Calculated properties

Ge(111), with one H on each top Ge atom, after adsorbing 1.6 HF per nm², 1.25 nm² cell / r²SCAN+rVV10 (remark: a rebuilt layer, which a real surface needn't reach; from a provisional projection) / mean F-H ICOHP for added F bonded to 1 H -9.07 eV / mean ICOBI per F–H bond, added F with 1 H neighbours 0.64